Computed values

amorphous indium gallium zinc oxide with an atomic ratio of In:Ga:Zn = 3:2:1, 12 Zn atoms, defect-free, quenched sample 5 by DFT-r2SCAN (remark: such values missed their lab check; a learned potential made the glass) => absolute zinc-67 quadrupolar coupling C_Q averaged over all zinc atoms 20.1 MHz, mean absolute ⁶⁷Zn quadrupolar coupling constant C_Q over the 6 sites coordinated by 4 O atoms 22.3 MHz, mean absolute ⁶⁷Zn quadrupolar coupling constant C_Q over the 5 sites coordinated by 5 O atoms 17.4 MHz
amorphous InZnO_x (In/Zn = 2/1), defect-free by r²SCAN with semicore states (remark: such values missed their lab check; a learned potential made the glass) => mean size of the quadrupole coupling C_Q of ⁶⁷Zn, highest of 8 quenched samples 23.7 MHz, 1σ scatter of the mean absolute C_Q = e²qQ/h of ⁶⁷Zn over 8 quenched samples 1.3 MHz
amorphous In-Zn oxide (In:Zn = 1:5), 60 Zn atoms, defect-free, quenched sample 4 by HSE06 on r²SCAN geometries (remark: such values missed their lab check; a learned potential made the glass) => absolute zinc-67 quadrupolar coupling C_Q averaged over all zinc atoms 20.6 MHz, mean absolute ⁶⁷Zn quadrupolar coupling constant C_Q over the 50 sites coordinated by 4 O atoms 21.1 MHz, mean absolute ⁶⁷Zn quadrupolar coupling constant C_Q over the 9 sites coordinated by 5 O atoms 14.0 MHz
amorphous indium gallium zinc oxide with an atomic ratio of In:Ga:Zn = 1:3:6, 42 Zn atoms, defect-free, quenched sample 6 by HSE06 on r²SCAN geometries (remark: such values missed their lab check; a learned potential made the glass) => absolute zinc-67 quadrupolar coupling C_Q averaged over all zinc atoms 22.1 MHz, mean absolute ⁶⁷Zn quadrupolar coupling constant C_Q over the 37 sites coordinated by 4 O atoms 22.5 MHz, mean absolute ⁶⁷Zn quadrupolar coupling constant C_Q over the 4 sites coordinated by 5 O atoms 20.3 MHz